LiBiTe2 (R-3m, #166), temperature: 300, carriers: holes, doping: 19
functional: phonons at Γ and the response to a field (r2SCAN+rVV10)
static dielectric constant εs (AMSET input): 101.4
effective POP energy: 22 meV

monoclinic NaSbS2 (C2/c, #15), temperature: 300, bands: hse06, carriers: holes, doping: 19
functional: phonons at Γ and the response to a field (r2SCAN)
static dielectric constant εs (AMSET input): 24.1
effective POP energy: 29 meV

PbGeTe2 (R3m), temperature: 600, carriers: holes, doping: 19
functional: phonons at Γ and the response to a field (r2SCAN+rVV10)
static dielectric constant εs (AMSET input): 205.5
effective POP energy: 17 meV

Cu2ZnSiS4 (Pmn21), temperature: 300, bands: hse06, carriers: holes, doping: 19
functional: phonons at Γ and the response to a field (r2SCAN)
static dielectric constant εs (AMSET input): 8.8
effective POP energy: 37 meV

TlScTe2 (R-3m, #166), temperature: 600, bands: hse06, carriers: electrons, doping: 19
functional: phonons at Γ and the response to a field (r2SCAN+rVV10)
static dielectric constant εs (AMSET input): 24.7
effective POP energy: 18 meV

Y2CBr2 (P-3m1, #164)
functional: phonons at Γ and the response to a field (r2SCAN+rVV10)
static dielectric constant εs (AMSET input): 24.6
effective POP energy: 46 meV

InTiTaO6 (P21/c)
functional: phonons at Γ and the response to a field (r2SCAN)
static dielectric constant εs (AMSET input): 24.5
effective POP energy: 71 meV

La2AsH3 (P-3m1), temperature: 300, bands: hse06, carriers: holes, doping: 19
functional: phonons at Γ and the response to a field (r2SCAN)
static dielectric constant εs (AMSET input): 27.1
effective POP energy: 58 meV

ordered Ga0.5Al0.5S (P3m1, #156), temperature: 300, bands: hse06, carriers: holes, doping: 19
functional: phonons at Γ and the response to a field (r2SCAN+rVV10)
static dielectric constant εs (AMSET input): 7.6
effective POP energy: 49 meV

CsICl2 (R-3m, #166), temperature: 300, bands: hse06, carriers: holes, doping: 19
functional: phonons at Γ and the response to a field (r2SCAN+rVV10)
static dielectric constant εs (AMSET input): 7.0
effective POP energy: 15 meV

defect chalcopyrite ZnAl2Se4, temperature: 300, bands: hse06, carriers: holes, doping: 19
functional: phonons at Γ and the response to a field (r2SCAN)
static dielectric constant εs (AMSET input): 8.3
effective POP energy: 35 meV

Cs3Ag3Sb2 (R-3m, #166), temperature: 600, carriers: holes, doping: 19
functional: phonons at Γ and the response to a field (r2SCAN+rVV10)
static dielectric constant εs (AMSET input): 11.1
effective POP energy: 8 meV

defect chalcopyrite ZnGa2Te4 (I-4, #82), temperature: 300, bands: hse06, carriers: electrons, doping: 19
functional: phonons at Γ and the response to a field (r2SCAN+rVV10)
static dielectric constant εs (AMSET input): 11.6
effective POP energy: 24 meV

MgGa2Te4 (I-4, #82), temperature: 300, carriers: electrons, doping: 19
functional: phonons at Γ and the response to a field (r2SCAN+rVV10)
static dielectric constant εs (AMSET input): 10.2
effective POP energy: 25 meV

Al4O2(BO4)(BO3) (Cmc21, #36), temperature: 300, bands: hse06, carriers: holes, doping: 19
functional: phonons at Γ and the response to a field (r2SCAN)
static dielectric constant εs (AMSET input): 6.6
effective POP energy: 86 meV

Hf3N4 (Fd-3m), temperature: 300, bands: hse06, carriers: electrons, doping: 19
functional: phonons at Γ and the response to a field (r2SCAN)
static dielectric constant εs (AMSET input): 51.6
effective POP energy: 66 meV